crystal  case  theory  remark  result
single Re atom on suspended single-layer 1H-MoTe$_2$ with one V_Te in the top face  adsorbed from above  r2SCAN+rVV10  this method missed its lab check  z − z$_{mid}$, with z$_{mid}$ the mid-plane of the sheet 1.12 Å
one Bi atom on a free-standing 1H-MoSe$_2$ sheet with an O impurity on one Se site of the upper surface  adsorbed from above  r2SCAN+rVV10  this method missed its lab check  z − z$_{mid}$, with z$_{mid}$ the mid-plane of the sheet 4.01 Å
one Sc atom on free-standing monolayer 1T-PtSe2 with one Pt vacancy  where it lands from below  r2SCAN+rVV10  this method missed its lab check; the atom pulls one of the sheet's from its place  z − z$_{mid}$, with z$_{mid}$ the mid-plane of the sheet -1.41 Å
Cd single atom + V_S(top) in free-standing 1T-SnS$_2$ monolayer  at the saddle point for penetration through the sheet  r2SCAN+rVV10  -  z − z$_{mid}$, with z$_{mid}$ the mid-plane of the sheet -2.47 Å; electrons lost by Cd according to Bader charge analysis 0.86 e; site-projected moment of Cd (Hirshfeld scheme) 0.00 Bohr magnetons; net spin magnetization 0.0 Bohr magnetons; minimum Cd–S distance 2.36 Å; distortion energy of the sheet 3.48 eV